## Y2Cu2O2SeS [P4mm]
r2SCAN results
root-mean-square displacement of Y along one axis at 298 K: 0.075 Å
root-mean-square displacement of Cu along one axis at 298 K: 0.141 Å
root-mean-square displacement of O along one axis at 298 K: 0.079 Å
root-mean-square displacement of Se along one axis at 298 K: 0.094 Å
root-mean-square displacement of S along one axis at 298 K: 0.097 Å

## Ca2Sn3O8 [C2/m]
r2SCAN results
root-mean-square displacement of Ca along one axis at 298 K: 0.079 Å
root-mean-square displacement of Sn along one axis at 298 K: 0.065 Å
root-mean-square displacement of O along one axis at 298 K: 0.080 Å

## Ba2ZnS2F2 [#115]
r2SCAN results
root-mean-square displacement of Ba along one axis at 298 K: 0.093 Å
root-mean-square displacement of Zn along one axis at 298 K: 0.103 Å
root-mean-square displacement of S along one axis at 298 K: 0.098 Å
root-mean-square displacement of F along one axis at 298 K: 0.108 Å

## HfCo2Si2 [#139]
r2SCAN results
root-mean-square displacement of Hf along one axis at 298 K: 0.065 Å
root-mean-square displacement of Co along one axis at 298 K: 0.057 Å
root-mean-square displacement of Si along one axis at 298 K: 0.060 Å

## CaMgSn [P4/nmm]
r2SCAN results
root-mean-square displacement of Ca along one axis at 298 K: 0.113 Å
root-mean-square displacement of Mg along one axis at 298 K: 0.105 Å
root-mean-square displacement of Sn along one axis at 298 K: 0.095 Å

## ordered CdTe0.875Se0.125 [#216]
r2SCAN+rVV10 results
root-mean-square displacement of Cd along one axis at 298 K: 0.160 Å
root-mean-square displacement of Te along one axis at 298 K: 0.140 Å
root-mean-square displacement of Se along one axis at 298 K: 0.135 Å

## TaMnRuSn [#216]
r2SCAN results
root-mean-square displacement of Ta along one axis at 298 K: 0.053 Å
root-mean-square displacement of Mn along one axis at 298 K: 0.057 Å
root-mean-square displacement of Ru along one axis at 298 K: 0.053 Å
root-mean-square displacement of Sn along one axis at 298 K: 0.055 Å

## defect chalcopyrite zinc aluminum selenide
r2SCAN results
root-mean-square displacement of Zn along one axis at 298 K: 0.112 Å
root-mean-square displacement of Al along one axis at 298 K: 0.097 Å
root-mean-square displacement of Se along one axis at 298 K: 0.098 Å